Calculated properties

Compound; Symmetry; System; Functional; Remark; Result
VPt5Ni6; Immm; neutral Ni vacancy (next to 4 Ni, 6 Pt and 2 V), 36-atom cell, from the pure elements; DFT (PBEsol); -; E_f 1.3 eV
(11-20) Co4PdNi surface; P-6m2; 7.6 Å thick; PET-OMat-S (machine-learned potential); -; specific surface energy 2.1 J/m2
Zr3TaTe8; R-3m; neutral Te vacancy (next to 3 Zr), 24-atom cell, from the pure elements; HSE06+D3(BJ); doubtful: it includes the strain energy of another functional's geometry; E_f 3.8 eV
(110) chalcopyrite CdSiSb2 surface; -; 9.0 Å thick; DFT (PBEsol); -; specific surface energy 0.5 J/m2
NaMgSb; P4/nmm; -; HSE06@PBE; -; calculated lowest direct band-gap energy E_dir 1.752 eV
NiAg5Cu6Sn4; Pm; -; HSEsol; -; density of electronic states g(E) within roughly 0.4 eV on either side of the Fermi level 0.242 states/eV per atom
(001) Ti2AlO5 surface; Cmcm; 4.8 Å thick; SevenNet-0 (machine-learned potential); -; specific surface energy 0.9 J/m2
SnSi5C6; P-4m2; -; r2SCAN meta-GGA; -; "unit-cell parameter a 3.154 Å; unit-cell edge length c 13.47 Å"
Ag7In3; P-1; -; r2SCAN meta-GGA; -; density of electronic states g(E) within roughly 0.4 eV on either side of the Fermi level 0.277 states/eV per atom
MgSc3O; Pm-3m; neutral vacancy on the O sublattice, 40 atoms per supercell; r2SCAN meta-GGA; -; "mean outward displacement of first-shell atoms from the defect site 0.041 Å; maximum change in position of a host atom 0.041 Å"
TaV5; P2/m; -; PBEsol+SOC; -; cell volume per atom 14 Å³ per atom
(110) Ca2Pd2Au3 surface; C2/m; 12.0 Å thick; DFT (PBEsol); -; specific surface energy 1.2 J/m2